Computed values

DFT (PBEsol) gives the (100) surface plane of In2CuAgS4 (space group I-4) (t_film = 14.0 Å) a surface energy γ of 0.81 J m-2.

DFT (r2SCAN) predicts that Cd2HgSTe2 (space group Imm2) has an atomic volume of 31.9 Å³/atom.

DFT (r2SCAN) gives the (10-10) surface plane of Mn3CdTe4 (space group P-3m1) (t_film = 7.3 Å) (remark: not the ground state; doubtful: it includes the strain energy of another functional's geometry) a surface energy γ of 0.42 J m-2.

SevenNet-0 (machine-learned potential) gives B substituting for Si in Si2N2O (space group Cmc21) (1 in 12) a ΔE_sub of 2.40 eV.